Calculated properties

Compound & System & Theory & Height of its centre of mass above the sheet's mid-plane [Å] & Lateral distance of its centre of mass from the defect's centre [Å] & Acute angle between the molecule's axis and the sheet's normal [degrees] & Bader charge of the molecule [e] & Shortest distance from the molecule's N to the sheet's H [Å] & N-N bond length in the molecule [Å] \\
\hline
single N2 molecule + free-standing monolayer h-BN with an 16-atom, four-ring pyrene-shaped pore and 10 rim atoms each terminated by one H & in its physisorption well on the upper side, the relaxed defect's two sides differing and one being called the upper & r²SCAN+rVV10 & 1.12 & 0.58 & 62 & -0.01 & 2.73 & 1.099 \\